First-principles data

## amorphous Al2O3 film surface with an areal OH density of 7.2/nm², reaction O-[C3H9Si]* + MoOCl4 → O-MoOCl3* + [C3H9Si]Cl at a full inhibitor layer of (dimethylamino)trimethylsilane (bound by SiMe3(NMe2) + H* → SiC3H9* + C2H7N; 2.7 per nm²), less one molecule per cell,, 1.11 nm² periodic slab, gas held at 10 Pa
transition-state theory on rev-vdW-DF2//r2SCAN+rVV10 results
remark: not checked against measurements; one patch of a glass that a learned potential made; the slab has a lower form; with estimated vibrations
log10 of the forward rate constant from the adsorbed state (s⁻¹) at 400 °C: 5.0

## BAs (F-43m, no. 216), intrinsic SF on (111), ε∥ = +2% (biaxial, in-plane, tension positive), repeat distance 47 Å
HSE06 on r2SCAN geometries results
remark: not checked against measurements; a shift away from the gap comes only from the repetition
computed narrowing of the energy gap Eg: -0.027 eV
ΔE_VBM (E_VBM minus that of the perfect crystal): -0.014 eV
E_CBM − E_CBM(perfect crystal): 0.012 eV

## cubic Y2O3 (Ia-3, no. 206), point defect V_Y, charge +1, spin 1, on the Y site with 6 O at a mean 2.28 Å, about C1 symmetry, nucleus: O with 4 Y at 2.29 to 2.31 Å, 6.38 Å from the atom with the most spin, mean of 2 alike
r2SCAN on HSE06 geometries results
remark: the state is in doubt; in a test radical the isotropic part was over 25% off the all-electron value
¹⁷O isotropic hyperfine coupling constant: -2.32 MHz
b(¹⁷O) in A∥ = a + 2b: -2.07 MHz

## an adlayer of iPr-dad on Co/Si-terminated CoSi(100), 1.56 nm² cell, iPr-dad: 1,4-diisopropyl-1,4-diazabutadiene
rev-vdW-DF2 results
remark: not checked against measurements; a forced packing, past saturation
integral adsorption energy per adsorbate at 3.2 nm⁻² (negative if bound): -0.50 eV

## Si-substituted wurtzite Al0.75Sc0.25N (cation-site fraction 12.5%) with compensating cation vacancies (cation-site fraction 4.17%), fully relaxed Al28Sc12Si6N48 supercell, one special quasi-random structure
DFT-HSE06 results
basal-plane static dielectric constant at fixed strain: 9.30
c-axis static dielectric constant, strain-clamped: 13.47

## gaseous GaF3(thf)⁻, doublet, in loosely held pieces, anion of: trifluoro(tetrahydrofuran)gallium
ωB97X-D3(BJ) results
q_Hirshfeld(Ga): 0.27 e
lowest Hirshfeld (stockholder) charge at any one fluorine centre: -0.39 e
Hirshfeld charge of the most positive fluorine atom: -0.37 e
Hirshfeld spin population on the Ga atom: 0.79
Hirshfeld spin population per F atom: 0.07

## clean NiSi(010) slab (Miller indices referred to the Pnma cell with b shortest), C atom (bonded to 3 H and Si; one of 3 alike) of intact adsorbed SiMe3Cl, θ = 0.89 nm⁻²
r2SCAN ΔSCF on r2SCAN+rVV10 geometries results
remark: its lab check passed, but had no case like this; the thin slab distorts; the surface is metastable, as it has a lower form; at best metastable, as a reacted form is lower; the hole is probably overscreened in this small cell
C 1s binding energy (referenced to the Fermi level, calibrated to one measured line): 284.55 eV

## amorphous InGaZnO_x (In/Ga/Zn molar ratio 4/1/1), O atom (bonded to 1 In, 1 Ga and 2 Zn; 3.80 Å from the defect) at an O vacancy holding one H (charge +1; as H on metal; the missing O was bonded to 2 In, 1 Ga and 1 Zn; nearest metals In at 2.1 Å, Ga at 2.1 Å, In at 2.2 Å, Zn at 2.4 Å and Zn at 3.4 Å)
DFT-r2SCAN results
remark: such values missed their lab check; a learned potential made the glass
¹⁷O quadrupole coupling constant (C_Q): 2.25 MHz
quadrupolar asymmetry parameter ηQ: 0.15

## aqueous reaction H3PO4 + Y(OH)2(OY(OH)2(H2O))(H2O) → Y(OH)2(OP(O)(OH)2)(H2O) + Y(OH)3(H2O), purely implicit solvation in pure water, undissociated molecules at 1 M
ωB97M-V/C-PCM//B3LYP-D4 results
remark: checked against only a few measurements
Gibbs free energy of reaction at 25 °C: 11.5 kJ/mol

## free-standing hexagonal BN monolayer with one B atom replaced by Pb
DFT-HSE06 results
remark: depends on the cell's size; not checked against measurements
formation energy when neutral (from fcc Pb and α-B): 7.22 eV

## amorphous InGaZnO4 of low density (5.53 g/cm³), Zn atom (bonded to 4 O; 2.82 Å from the defect) at interstitial H (charge +1; as a hydroxyl; nearest metals In at 2.6 Å, In at 2.7 Å, Zn at 2.8 Å, Zn at 3.0 Å and In at 3.1 Å)
LAK on r2SCAN geometries results
remark: such values missed their lab check; a learned potential made the glass
⁶⁷Zn quadrupole coupling constant (C_Q): 20.4 MHz

## gas-phase reaction Sn(iPr)(NMe2)3 + H2O → Sn(NMe2)3(OH) + C3H8
transition-state theory on ωB97M-V//PBE0-D3(BJ) results
remark: not checked against measurements; the barrier from the reactants' complex may be much higher
log10 k_eff (s⁻¹) per molecule at 100 Pa co-reactant pressure and 200 °C: -13.5
log10 k_eff (s⁻¹) per molecule at 100 Pa co-reactant pressure and 300 °C: -10.6
log10 k_eff (s⁻¹) per molecule at 100 Pa co-reactant pressure and 400 °C: -8.6

## amorphous SiO2 film surface with an areal OH density of 4.1/nm², reaction [C2H3O2]* + HfCp(NMe2)3 → NMe2* + [C2H3O2]Hf(C5H5)(NMe2)2 (HfCp(NMe2)3 = (cyclopentadienyl)tris(dimethylamido)hafnium) at a full inhibitor layer of acetic acid (bound by AcOH + OH* → C2H3O2* + H2O; 3.4 per nm²), 1.45 nm² supercell
ωB97M-V//r2SCAN+rVV10 results
remark: not checked against measurements; an unconfirmed saddle; one patch of a glass that a learned potential made; the slab has a lower form
ETS − E(separated reactants): -0.15 eV
activation energy from the adsorbed state: 0.72 eV

## vacancy-compensated Ca-doped Pca2₁ ZrO2, Ca on 3.12% of cation sites and vacancies on 1.56% of O sites, in-plane lattice fixed to the polar phase's (001) plane at +2% biaxial strain, most stable orientation of this phase, one Zr31CaO63 special quasirandom structure
r2SCAN+rVV10 results
volume per cation: 34.78 Å³
mean of the two in-plane normal stresses (positive in tension): 5.5 GPa

## gas-phase dissociative electron attachment e⁻ + PMe3 → PMe2⁻ + CH3
CCSD(T)//ωB97X-D3(BJ) results
remark: not checked against measurements
thermochemical onset at 0 K: 2.48 eV

## ordered Hf0.5Zr0.5O2 (Pc, no. 7), point defect W_Hf, total spin moment of 2 μB in the 0 charge state and 3 μB in the -1 charge state
DFT-r2SCAN results
remark: this method missed its lab check
acceptor ionization energy (-/0): 4.01 eV
(-/0) thermodynamic transition level below the conduction band edge: 0.46 eV

## breakup of the free negative ion GeClI3⁻ into GeClI2⁻ and I fragments
ωB97M-V//ωB97X-D3(BJ) results
remark: not checked against measurements
dissociation energy D_0: 0.99 eV

## CH3C(CH2)C(CH2)CH2 on the Ru/Si-terminated CsCl-type RuSi(110) surface
optB88-vdW//rev-vdW-DF2 results
remark: the same calculation in rev-vdW-DF2 missed its lab check
formation energy referenced to gas-phase CH4 and H2: 5.12 eV

## the aqueous oxidation of the Si-Si bond of SiF3-SiH3 (a cluster model of silicon) by peracetic acid, 3 further explicit waters, etchant at 1 mol/L, multistep oxidation
LC-ωPBE-D3(BJ)/SMD//B3LYP-D4 results
remark: this method missed its lab check; the change with temperature is unreliable
log10(k_Eyring/s⁻¹) per bond at 80 °C with 1 mol/L etchant: 0.7

## monoclinic ZrO2 (P21/c, no. 14), point defect La_Zr, charge 0, spin 1/2, about C1 symmetry, nucleus: O with 2 Zr at 2.05 to 2.12 Å, 1 O at 2.10 Å and 1 La at 2.37 Å, with the most spin
r2SCAN on HSE06 geometries results
remark: a lower, rearranged state exists
¹⁷O quadrupolar coupling constant CQ: -7.43 MHz
net spin within the atom's Voronoi cell: 0.463 electrons

## Si(111) with a single hydrogen atom chemisorbed on each first-layer silicon atom, etch step (*Si)GeH3 + HF(g) + H2O(g) → *SiH + GeH3F(g) + H2O(g) (HF breaking the last Ge-Si back bond, with H2O as the proton's relay), 1.15 nm² surface cell
HSE06-D3(BJ)//r2SCAN+rVV10 results
remark: its k-points omit Γ, so the gap may be too wide
computed E_gap (thin slab, incl. surface states, before reaction): 1.85 eV
energy of the highest occupied state of the initial slab, referenced to vacuum: -5.29 eV
vacuum-aligned LUMO level of the starting slab: -3.43 eV
computed thin-slab band gap including surface states after the reaction step and removal of any gaseous product: 1.85 eV
top of the slab's occupied states relative to vacuum at the end of the step, with any evolved gas removed: -5.27 eV
lowest unoccupied eigenvalue of the reacted slab, referenced to the vacuum level, with no gas-phase products present: -3.42 eV

## hydroxylated (10-10) face of wurtzite-phase ZnO with singly coordinated OH at 3.0 nm⁻², bridging OH at 3.0 nm⁻² and molecular H2O at 3.0 nm⁻², band of the Zn-O stretch of OH2 bonded to Zn (mixed with the skeletal bend at Zn bonded to four O; 4 modes per cell), cell area 1.3 nm²
r2SCAN+rVV10 results
mean bond length ⟨r⟩ of the stretching bonds: 2.022 Å
k∥ (Cartesian, interatomic, along the bond): 4.5 eV/Å²
band composition (share of the assigned motion): 53 %

## Ir(CO)⁺ + NO + 2e⁻ channel in electron ionization of gas-phase Ir(CO)(NO)
ωB97M-V//ωB97X-D3(BJ) results
remark: not checked against measurements; unsure, as CCSD(T) disagrees
thermochemical onset at 0 K: 10.45 eV

## gas-phase reaction IrCp(CO)(py) → IrCp(py) + CO, py: pyridine
a collision-limit estimate on ωB97M-V//PBE0-D3(BJ) results
remark: not checked against measurements
upper limit of log10 k∞ (k∞ in s⁻¹) at 200 °C: 5.8
upper limit of log10 k∞ (k∞ in s⁻¹) at 300 °C: 7.8
upper limit of log10 k∞ (k∞ in s⁻¹) at 400 °C: 9.1

## rutile-phase TiO2 containing 1 Y and 1 P in place of Ti atoms per 8 formula units, lowest-energy configuration found, zero stress, space group P1
HSE06 on r2SCAN+rVV10 geometries results
remark: not checked against measurements
computed bandgap: 3.92 eV

## GaN, point defect Fe_Ga, q = +1, 4 unpaired e⁻, directional avg., excl. free-carrier scattering
r2SCAN + T-matrix and Boltzmann transport results
remark: this method missed its lab check on dopants that give free carriers; the defect's scattering is probably a little low; leaves out scattering by the defect's spin or reorientation; sensitive to a small gap between the defect's levels
phonon thermal conductivity at 300 K and a defect density of 1 × 10¹⁷ cm⁻³: 240 W m⁻¹ K⁻¹
κ_lat(300 K) at a defect concentration of 1×10¹⁸ cm⁻³: 238 W m⁻¹ K⁻¹
κL at 300 K with 1 × 10¹⁹ defects/cm³: 219 W m⁻¹ K⁻¹
kph (300 K, defect conc. 1e20 cm⁻³): 135 W m⁻¹ K⁻¹
κL at 300 K with 1 × 10²¹ defects/cm³: 45.2 W m⁻¹ K⁻¹

## P_ad on Ru(10-15)
rev-vdW-DF2 results
nearest-neighbour P_ads–Ru_surf distance: 2.37 Å

## clean GaAs(001)-β2(2×4), reaction InCH3(g) → InCH3* (adsorption of a growth species), 2.55 nm² cell
rev-vdW-DF2//r2SCAN+rVV10 results
remark: not checked against measurements
E_ads (negative for exothermic adsorption): -1.62 eV

## amorphous In-Ga-Zn oxide (In:Ga:Zn = 5:1:6), O atom (bonded to 4 In; to 3 In and 1 Zn without the defect; 3.39 Å from the defect) at an O vacancy holding one H (charge -1; as H on metal; the missing O was bonded to 2 In and 2 Zn; nearest metals In at 1.6 Å, In at 1.9 Å, In at 2.5 Å, Zn at 2.5 Å and Zn at 2.8 Å)
HSE06 on r2SCAN geometries results
remark: such values missed their lab check; a learned potential made the glass; it may ionize in a larger cell; metals trap two of the electrons, and in HSE06 such forms are almost never as stable as charge +1; includes a lasting rearrangement of the glass
¹⁷O quadrupole coupling constant (C_Q): -2.64 MHz

## amorphous InGaZnO_x (In/Ga/Zn molar ratio 1/1/2), Ga atom (bonded to 4 O; 3.90 Å from the defect) at interstitial H (charge -1; as a hydroxyl; nearest metals Zn at 2.4 Å, Zn at 2.5 Å, In at 2.7 Å, Zn at 2.8 Å and Zn at 3.3 Å)
HSE06 on r2SCAN geometries results
remark: such values missed their lab check; a learned potential made the glass; metals trap two of the electrons, and in HSE06 such forms are almost never as stable as charge +1; includes a lasting rearrangement of the glass
⁷¹Ga C_Q: -15.1 MHz

## a Si dangling bond (backed by three O) with added H near the interface of SiO2 on Si(001), 3.1 Å into the amorphous SiO2 from interface 1
HISS results
remark: one site in one model; a lower structure may be missing; the same calculation in HSE06 missed its lab check
binding energy of H relative to a free H atom (positive if bound), charge state 0 before and after binding: 4.35 eV
binding energy Eb with respect to a free H atom (EF at the Si VBM, Eb > 0 if bound): 3.92 eV
binding energy Eb with respect to a free H atom (EF at Si mid-gap, Eb > 0 if bound): 4.35 eV
H binding energy with respect to the isolated atom, Fermi energy at the conduction-band edge of Si (positive if binding is favourable): 4.35 eV

## a-GaZnO (Ga:Zn = 1:2), Zn atom (with a share of the trapped electrons; neighbours O at 2.01, 2.04 and 2.08 Å; nearest metal Zn at 2.50 Å; 1.87 Å from the defect) at an O vacancy holding one H (charge -1; as H on metal; the missing O was bonded to 4 Zn; nearest metals Zn at 1.6 Å, Zn at 1.8 Å, Zn at 1.9 Å, Zn at 2.1 Å and Zn at 2.9 Å)
r2SCAN ΔSCF results
remark: not checked against measurements; a learned potential made the glass; it may ionize in a larger cell; metals trap two of the electrons, and in HSE06 such forms are almost never as stable as charge +1; without the cell's charged background, about 0.2 eV higher per unit of positive charge
Zn 2p core-level binding energy shift relative to the Zn average in the defect-free film: -0.27 eV